First-principles data

At the r2SCAN meta-GGA level, tetragonal Ta2W7Si18 (space group P4_2/mmc, No. 131) (spin polarisation off) shows a volume of 13.6 Å³/atom.
According to r2SCAN meta-GGA, the (111) surface of tetragonal MnGa2 (space group P4/mmm, No. 123) has a WF of 4.49 eV.